Computed values

According to HSE06-D3(BJ)//r2SCAN+rVV10, the etch step (*O)2SiF2 + COF2(g) → (*O)SiF3 + *OCOF (COF2 breaking the Si-O back bond; once the site has reacted with 1 HF) on α-cristobalite SiO2(101) with a surface F concentration of 4.9 × 10¹⁴ atoms/cm² (lateral cell size: 1.63 nm²) (remark: r2SCAN+rVV10 missed its lab check on barriers) has an energy barrier from the adsorbed reactants to the transition state of 2.10 eV, a ΔETS vs. isolated reactants of 1.89 eV, an energy barrier for the reverse reaction of 1.94 eV and an overall energy barrier (largest rise from any state to a later one) of 2.10 eV.

According to HSE06-D3(BJ)//r2SCAN+rVV10, the reaction Ge2H6(g) + H* → GeH3* + GeH4(g) (exchange with a surface group; the two bonds swap partners) at a surface Si atom on H-covered Si(001)-2×1, strained by −3.0% in its plane (2.22 nm² cell) (remark: not checked against measurements; a lower path may exist) has an activation barrier from the adsorbed state of 2.72 eV, an energy of the transition state above the separated reactants of 2.23 eV, a backward barrier from the adsorbed products of 2.74 eV and a ΔE‡_overall, largest rise from any state to a subsequent one, desorption step included of 2.72 eV.